DFT results

At the r²SCAN+rVV10 with HSE06 band edges level, a Eu-on-Sb substitution in Ba2GeSb4S10 in P4_2/mbc, #135 (Wyck. 8h, x/a = 0.04, y/b = 0.84, z/c = 0) shows a trap level E_t − E_v (0/−1) of 0.71 eV and a trap depth E_c − E_t (0/−1) of 1.15 eV.
According to r²SCAN with HSE06 band edges, substitutional N on the O site (N_O) in lanthanum copper oxysulfide in P4/nmm has a trap level E_t − E_v (0/−1) of 0.04 eV and a trap depth E_c − E_t (0/−1) of 2.85 eV.
At the r²SCAN+rVV10 with HSE06 band edges level, interstitial Se (Seᵢ) in AgCu₂TaSe₄ in P4̄2m shows a trap level E_t − E_v (+1/0) of 0.35 eV, a trap depth E_c − E_t (+1/0) of 1.96 eV, a trap level E_t − E_v (0/−1) of 2.25 eV and a trap depth E_c − E_t (0/−1) of 0.06 eV.
According to DD-RSH-CAM, substitutional K on the Ba site (K_Ba) in Ba₂CaF₆ in Immm has a trap level E_t − E_v (0/−1) of 4.06 eV and a trap depth E_c − E_t (0/−1) of 8.29 eV.
According to DD-RSH-CAM, substitutional Si on the Ga site (Si_Ga) in AGGS in I4̄ has a trap level E_t − E_v (+1/−1) of 2.85 eV and a trap depth E_c − E_t (+1/−1) of 0.89 eV.
At the DD-RSH-CAM level, interstitial H in fergusonite YNbO4 in C2/c (remark: further charges may be stable) shows a trap level E_t − E_v (+1/0) of 4.67 eV, a trap depth E_c − E_t (+1/0) of 1.73 eV, a trap level E_t − E_v (0/−1) of 5.08 eV and a trap depth E_c − E_t (0/−1) of 1.31 eV.
According to HSE, the H interstitial (Hᵢ) in Ca₄(CN₂)N₂ in Pnma has a trap level E_t − E_v (+1/−1) of 1.99 eV and a trap depth E_c − E_t (+1/−1) of 0.79 eV.
According to HSE, P on the Al site (P_Al) in ordered Ga₀.₈₇₅Al₀.₁₂₅P in F4̄3m has a trap level E_t − E_v (+2/+1) of 1.13 eV, a trap depth E_c − E_t (+2/+1) of 1.14 eV, a trap level E_t − E_v (+1/0) of 1.41 eV, a trap depth E_c − E_t (+1/0) of 0.86 eV, a trap level E_t − E_v (0/−1) of 2.00 eV and a trap depth E_c − E_t (0/−1) of 0.26 eV.